DFT results

We ran DFT-PBEsol on a neutral Al-on-Ge antisite in Ni$_9$AlGe$_2$ (space group P4/mmm) (48-atom cell) (remark: doubtful: two programs disagree under PBEsol) and found that its net spin moment of the cell is 3.691 μB. We ran r2SCAN+rVV10 on a neutral Sr vacancy (site 1 of 3) in ordered Ba$_{0.25}$Sr$_{0.75}$ZrO$_3$ (space group Pm) (40-atom cell) and found that its net spin moment of the cell is 2 μB and its largest spin moment on one atom is 0.200 μB. We ran r2SCAN+rVV10 on Cu substituting for Mn in Cs$_2$MnSnTe$_4$ (space group P$\bar{1}$) (1 in 4) and found that its net spin moment of the cell is 16 μB and its largest spin moment on one atom is 4.505 μB. We ran DFT-PBEsol on a neutral Al vacancy in Al2BiSbO8 (space group Cmmm) (24-atom cell) and found that its net spin moment of the cell is 2.949 μB and its largest spin moment on one atom is 0.423 μB.